DFT results

Calculations on the band of the scissor of CH2 bonded to C and N (mixed with the antisymmetric deformation of CH3 bonded to C; the higher in wavenumber of 2 such; one mode per cell) at the reacting site after the step Hf(NEtMe)4 → Hf(NEtMe)3* + NEtMe* on bare α-quartz SiO2(0001), closed by siloxane bridges (1.4 nm² surface cell) with r2SCAN+rVV10 (remark: the product may have lower forms) yield a weight of the assigned motion in the band of 55 %.
Calculations on the band of the Hf-Cl stretch of Cl bonded to Hf (mixed with the motion of the slab's own bonds; the lower in wavenumber of 2 such; one mode per cell) at the reacting site after the step HfCl4 → HfCl3* + Cl* on pristine Si(100) in the p(2×2) asymmetric-dimer structure (1.2 nm² surface cell) with r2SCAN+rVV10 (remark: the product may have lower forms; less sure, as it couples to atoms that were held) yield a weight of the assigned motion in the band of 62 %.